We ran r2SCAN meta-GGA on the Nb–Sn complex (Nb_Hf–Sn_Hf) in monoclinic hafnium dioxide (ground-state structure at each charge state q) (remark: not checked against measurements) and found that its defect relaxation volume for q = 0 is -0.2 Å3.